compound & space group & system & method & remark & result & measured \\
\hline
MnFe2PtPd8 & Pmm2 & - & r²SCAN & doubtful: it includes the strain energy of another functional's geometry & formation energy -0.25 eV atom⁻¹ & - \\
nickel digermanide (NiGe2) & Cmce, orthorhombic & -1% equibiaxial strain in (001) & vdW-DF-cx & - & atomic volume 14.8 Å^3/atom & - \\
Al3Cu2 & P-3m1 & - & r²SCAN & - & DOS near EF (about ±0.2 eV) 0.216 states/eV per atom & - \\
defect chalcopyrite zinc gallium sulfide & - & +1% equibiaxial strain in (001) & AM05 & - & calculated lowest direct bandgap 2.357 eV & - \\
La2PtO4 (lanthanum platinum oxide) & I4/mmm, tetragonal & - & GGA-PBEsol & - & atomic volume 14.6 Å^3/atom & - \\
strontium aluminum niobate (Sr2AlNbO6) & P4/mmm, tetragonal & - & r²SCAN & - & atomic volume 12.0 Å^3/atom & - \\
TiVO4 (titanium vanadium oxide) & P2, monoclinic & - & GGA-PBE & - & d_min(V–any atom) 1.767 Å & - \\
Nb2S2SeTe & P3m1 & - & DFT-LDA & - & DOS near EF (about ±0.2 eV) 1.005 states/eV per atom & - \\
S & P3221 & - & r²SCAN & doubtful: it relaxed to a cell whose proportions differ from the given one's by over 8%; without LO-TO splitting & top zone-centre optical mode 493 cm^-1 & S (orthorhombic (rhombic), Fddd): highest zone-centre phonon = 477 cm⁻¹ (100 K, Raman-active Ag internal mode, Raman scattering) \\
CsAgVF6 & Imma & - & r²SCAN & - & magnetization M 0.11 μB per atom & - \\
In2GaAlN4 & Cm & - & HSE06@PBE & - & calculated lowest direct bandgap 1.743 eV & - \\
nickel (Ni) & - & - & r²SCAN & - & magnetization M 0.70 μB per atom & saturation moment per atom = 0.6 μB (fcc) \\
W3Ni2 & P4/mmm & - & vdW-DF-cx & - & DOS near EF (about ±0.2 eV) 0.814 states/eV per atom & - \\
InAuO (indium gold oxide) & Cmme, orthorhombic & - & PBE+D3(BJ) & - & atomic volume 20.5 Å^3/atom & - \\
Fe3Co3Ni4 intermetallic & P4mm, tetragonal & - & SevenNet-0 (machine-learned potential) & - & atomic volume 10.9 Å^3/atom & - \\
InGaAl2N4 (indium gallium aluminum nitride) & P-4m2, tetragonal & - & AM05 & - & electron effective mass 0.21 mₑ & - \\
CaH2O2 & - & 2D sheet, -1.5% equibiaxial in-plane strain & r²SCAN & - & E_strained − E_unstrained 2.699 meV/atom; avg. in-plane σ2D (tension > 0) -1.041 N/m & - \\
ScGaN2 (scandium gallium nitride) & P-4m2, tetragonal & - & GW (G0W0 from PBE) & - & calculated band-gap energy 2.95 eV & - \\
SnScSbTe4 & - & 2D sheet & GGA-PBE & - & hole effective mass (harmonic mean over directions) 0.198 mₑ & - \\
WMoO6 (tungsten molybdenum oxide) & P4/mmm, tetragonal & - & optB88-vdW & doubtful & DOS near EF (about ±0.2 eV) 0.115 states/eV per atom & - \\
VSeS & P-6m2 & - & PBE+D3(BJ) & - & atomic volume 17.9 Å^3/atom & - \\
α-anhydrous magnesium sulfate & - & uniaxially strained by -1.5% along [010] & PET-MAD-S 1.6 (machine-learned potential) & - & E_strained − E_unstrained 0.932 meV/atom; uniaxial stress σ (positive in tension) -1.810 GPa & - \\
Ru3IrCo3 intermetallic & P3m1, trigonal & - & GGA-PBE & - & magnetization M 0.64 μB per atom & - \\
MgCd3Zn3O7 (magnesium cadmium zinc oxide) & Cm, monoclinic & - & MACE-MPA-0 (machine-learned potential) & - & formation energy -1.54 eV atom⁻¹ & - \\
CdNiCl4 (cadmium nickel chloride) & C2/m, monoclinic & uniaxially strained by -1.2% along [010] & rVV10 & - & lattice constant a 11.61 Å; b lattice parameter 3.626 Å; lattice parameter c 6.513 Å; mass per unit volume 3.864 g/cm³; mean NN distance 2.480 Å; shortest Cl–X distance (X in the first shell) 2.444 Å & - \\
K3TaNb2O9 (potassium tantalum niobium oxide) & Cmmm, orthorhombic & uniaxially strained by -1% along [010] & GGA-PBEsol & - & longest Nb–X distance (X = first-shell neighbor) 1.996 Å; mean transverse strain ε_trans 0.271 % & - \\
MnTi2As2O10 & P21/c & - & r²SCAN & - & magnetization M 0.33 μB per atom & - \\
α-NaAlO2 & R-3m & +2.4% biaxial strain in the (0001) plane, other dimensions held & GGA-PBE & - & static dielectric constant κ 10.1 & - \\
BaSrHgSb2 (barium strontium mercury antimonide) & P3m1, trigonal & - & PET-OMAD-S (machine-learned potential) & without LO-TO splitting & top zone-centre optical mode 132 cm^-1 & - \\
NaLiNi2O3 (sodium lithium nickel oxide) & P2_12_12_1, orthorhombic & - & PBE+U & - & atomic volume 11.5 Å^3/atom & - \\
Eu5Al5Sn intermetallic & P-6m2, hexagonal & - & PBE+U & - & magnetization M 0.00 μB per atom & - \\
germanium (Ge) & - & - & DFT-LDA & - & bulk modulus B 73 GPa & bulk modulus = 75 GPa (diamond, single crystal, adiabatic) \\